Calculated properties

compound; space group; system; theory; remark; result
Mg5CdO6; C2/m; interstitial Cd, in the growth that favours it most; r2SCAN with HSE06 band edges; -; "formation energy with Fermi level at valence band top (charge +2) 3.03 eV; formation energy with Fermi level at valence band top (charge 0) 10.80 eV; formation energy with Fermi level at valence band top (charge -1) 15.80 eV"
Li2CaGeO4; I-42m; Li on Ca's site; r2SCAN with HSE06 band edges; further charges may be stable; "transition level above valence band (0/-1) 1.39 eV; transition level below conduction band (0/-1) 4.78 eV"